Computed values

Formula; Space group; Case; Functional; Remark; Result
MoS2; -; Mo PKA, 2H phase, S coordination 6, 150 atoms, 0 K, r2SCAN+rVV10 a and c, recoil ~3° from the direction opposite one bond, 42° from the nearest bond, polar angle 47° from c, impact parameter 1.3 Å relative to the S atom 3.8 Å ahead, one trajectory, recoil energy 27.1 eV; HSE06 on r2SCAN geometries; not checked against measurements; excess energy of the relaxed damaged cell over the undamaged cell 9.45 eV
cubic BN; F-43m; N PKA, primary knock-on atom with 4 bonds to B, initial velocity along [1 0.08 0.09], 55° from head-on with a bonded neighbor, aimed 0.5 Å wide of the N atom 3.6 Å ahead, 184-atom system at 0 K; r2SCAN molecular dynamics; not checked against measurements; total formation energy of the relaxed defects left by a recoil of 29.7 eV 15.45 eV